DFT results

ordered W0.8Mo0.2N (P-6m2, No. 187), tantalum at the tungsten position (site 1 of 2), 1 in every 16 substituted / MACE-MPA-0 (machine-learned potential) / energy of substitution: -1.55 eV
Cu3RhMg4 (P4/mmm, No. 123), gold at the rhodium position, 1 in every 4 substituted / r²SCAN / energy of substitution: -0.19 eV
stannite SnCoCu2Se4, zinc at the copper position, 1 in every 8 substituted / GGA-PBEsol / energy of substitution: -0.53 eV
GaBiTeO6 (P312, No. 149), aluminum at the gallium position, 1 in every 6 substituted / r²SCAN / energy of substitution: -3.10 eV
V5Ta5Ge6 (Amm2, No. 38), gallium at the germanium position (site 2 of 4), 1 in every 12 substituted / SevenNet-0 (machine-learned potential) / energy of substitution: 0.32 eV
chalcopyrite AlCuS2, germanium at the copper position, 1 in every 10 substituted / BEEF-vdW (remark: doubtful: it includes the strain energy of another functional's geometry) / energy of substitution: 2.95 eV
GaNiRu2Sc4 (R-3m, No. 166), yttrium at the scandium position (next to 3 Ga, 1 Ni, 4 Ru and 6 Sc), 1 in every 16 substituted / r2SCAN+rVV10 / energy of substitution: 0.71 eV
Bi2ZnK4 (C222_1, No. 20), antimony at the bismuth position, 1 in every 8 substituted / PET-MAD-S 1.6 (machine-learned potential) / energy of substitution: -0.30 eV
ordered Sc0.75In0.25N (Cmmm, No. 65), titanium at the scandium position (site 3 of 3), 1 in every 12 substituted / HSE06 (remark: doubtful: it includes the strain energy of another functional's geometry) / energy of substitution: 1.25 eV
BaIr2Sn2 (Cmme), Ni substituting for Ir (4-fold site), 1 in 12 / HSE06 / energy of substitution: 0.45 eV
ordered AlAs0.5Sb0.5 (Pm, No. 6), indium at the aluminum position (site 1 of 6), 1 in every 12 substituted / LDA (remark: doubtful: it includes the strain energy of another functional's geometry) / energy of substitution: 0.45 eV
SnRu3Sc2 (P-3m1, No. 164), iridium at the ruthenium position (next to 6 Sc and 2 Sn), 1 in every 18 substituted / GGA-PBEsol / energy of substitution: -0.86 eV
ZnCdMgSe3 (Imm2, No. 44), aluminum at the zinc position, 1 in every 5 substituted / GGA-PBEsol / energy of substitution: 0.69 eV
BiYLa (I4/mmm, No. 139), zirconium at the lanthanum position, 1 in every 10 substituted / r²SCAN / energy of substitution: 0.80 eV
SnInAg (F-43m, No. 216), cadmium at the indium position, 1 in every 8 substituted / HSE06 (remark: doubtful: it includes the strain energy of another functional's geometry) / energy of substitution: 0.06 eV
baddeleyite (ZrO2), magnesium at the zirconium position, 1 in every 8 substituted / r2SCAN-L (remark: doubtful: it includes the strain energy of another functional's geometry) / energy of substitution: 7.43 eV
Tl5F3Br2 (C2/m, No. 12), chlorine at the fluorine position (4-fold site), 1 in every 9 substituted / SevenNet-0 (machine-learned potential) / energy of substitution: 1.36 eV
Al2Ga3P3Sb2 (R3m, No. 160), selenium at the antimony position (next to 4 Ga), 1 in every 8 substituted / revTPSS (remark: doubtful: it includes the strain energy of another functional's geometry) / energy of substitution: -0.38 eV
Au2IrSc (P4/mmm, No. 123), titanium at the scandium position, 1 in every 8 substituted / GGA-PBEsol / energy of substitution: 1.19 eV
GaAlPSb (Pm), Zn substituting for Al (site 1 of 3), 1 in 12 / r2SCAN+D3(BJ)-ATM+SOC (remark: doubtful: it includes the strain energy of another functional's geometry) / energy of substitution: 0.60 eV
WP2 (Cmc21), Cu substituting for W, 1 in 12 / SOGGA (remark: doubtful: it includes the strain energy of another functional's geometry) / energy of substitution: 2.69 eV
GaCu6Mn (Amm2, No. 38), gold at the copper position (site 2 of 4), 1 in every 24 substituted / GGA-PBEsol / energy of substitution: -0.06 eV
Sn2VTa5 (P-4m2, No. 115), hafnium at the vanadium position, 1 in every 4 substituted / TM (remark: doubtful: it includes the strain energy of another functional's geometry) / energy of substitution: -0.15 eV
Mg3Y4Sn (R-3m), Pb substituting for Mg (next to 3 Mg, 3 Sn and 8 Y), 1 in 12 / r²SCAN / energy of substitution: -1.20 eV
ilmenite NbLiO3, selenium at the oxygen position, 1 in every 24 substituted / SevenNet-0 (machine-learned potential) / energy of substitution: 3.59 eV
Ga7N3P4 (Cm, No. 8), lead at the gallium position (site 4 of 7), 1 in every 21 substituted / r²SCAN / energy of substitution: 3.25 eV
VCa2O3 (Immm, No. 71), nitrogen at the oxygen position (site 1 of 2), 1 in every 24 substituted / SOGGA (remark: doubtful: it includes the strain energy of another functional's geometry) / energy of substitution: 3.07 eV
Al8Mg3Ca (P3m1, No. 156), germanium at the aluminum position (site 4 of 4), 1 in every 24 substituted / BEEF-vdW (remark: doubtful: it includes the strain energy of another functional's geometry) / energy of substitution: 0.06 eV
Al6Au3Sr2 (P31m, No. 157), lanthanum at the strontium position, 1 in every 6 substituted / GGA-PBEsol / energy of substitution: -0.55 eV
SnTi3 (Pm-3m, No. 221), lutetium at the tin position, 1 in every 8 substituted / HSE06 / energy of substitution: 2.62 eV
BiSr2RbO5 (Immm, No. 71), sulfur at the oxygen position (6-fold site), 1 in every 20 substituted / GGA-PBEsol / energy of substitution: 3.65 eV
Mg2SiO4 (P-3m1), Cr substituting for Si, 1 in 6 / GGA-PBEsol / energy of substitution: 3.69 eV